Formula; Symmetry; Theory; Result
YCuOSe; P4/nmm; PBEsol; "elastic stiffness coefficient c13 61.98 GPa; elastic stiffness coefficient c33 113.5 GPa; elastic stiffness coefficient c44 30.04 GPa; Poisson's ratio (Voigt–Reuss–Hill average) 0.307; longitudinal sound speed in the polycrystalline material 4.764 km s⁻¹; S-wave velocity of the polycrystalline material 2.513 km s⁻¹"
BaCaCuIn; #160; PBEsol; "elastic stiffness coefficient c13 13.24 GPa; elastic stiffness coefficient c33 14.48 GPa; elastic stiffness coefficient c44 8.78 GPa; Drude plasma energy ħω_p averaged over directions 2.905 eV; in-plane Drude plasma frequency 3.088 eV; unscreened plasma frequency along c 2.500 eV"
Sr₂PbS₃; #164; PBEsol; "elastic stiffness coefficient c13 40.74 GPa; elastic stiffness coefficient c33 87.37 GPa; elastic stiffness coefficient c44 44.98 GPa; Poisson's ratio (Voigt–Reuss–Hill average) 0.253; longitudinal sound speed in the polycrystalline material 4.443 km s⁻¹; S-wave velocity of the polycrystalline material 2.554 km s⁻¹"
In5P4Sb; I-4; PBEsol; "elastic stiffness coefficient c13 47.89 GPa; elastic stiffness coefficient c33 86.81 GPa; elastic stiffness coefficient c44 39.03 GPa; Poisson's ratio (Voigt–Reuss–Hill average) 0.291; Vickers hardness H_V from an empirical formula 4.443 GPa; longitudinal sound speed in the polycrystalline material 4.451 km s⁻¹"
TiNbWAl; P4mm; PBEsol; "elastic stiffness coefficient c13 123.8 GPa; elastic stiffness coefficient c33 230.1 GPa; elastic stiffness coefficient c44 81.99 GPa; Drude plasma energy ħω_p averaged over directions 2.894 eV; in-plane Drude plasma frequency 3.063 eV; unscreened plasma frequency along c 2.522 eV"
Mo₂RuNi; #123; HSE06; "elastic stiffness coefficient c13 207.7 GPa; elastic stiffness coefficient c33 462.4 GPa; elastic stiffness coefficient c44 175.5 GPa; Poisson's ratio (Voigt–Reuss–Hill average) 0.301; longitudinal sound speed in the polycrystalline material 6.600 km s⁻¹; S-wave velocity of the polycrystalline material 3.521 km s⁻¹"
SrNiSO₆; #149; PBEsol; "elastic stiffness coefficient c13 67.81 GPa; elastic stiffness coefficient c33 171.7 GPa; elastic stiffness coefficient c44 50.27 GPa; Poisson's ratio (Voigt–Reuss–Hill average) 0.288; longitudinal sound speed in the polycrystalline material 6.901 km s⁻¹; S-wave velocity of the polycrystalline material 3.765 km s⁻¹"
Ga₂AlPAs₂; #156; PBEsol; "elastic stiffness coefficient c13 36.94 GPa; elastic stiffness coefficient c33 151.4 GPa; elastic stiffness coefficient c44 38.98 GPa; Poisson's ratio (Voigt–Reuss–Hill average) 0.254; Vickers hardness H_V from an empirical formula 6.722 GPa; longitudinal sound speed in the polycrystalline material 5.542 km s⁻¹"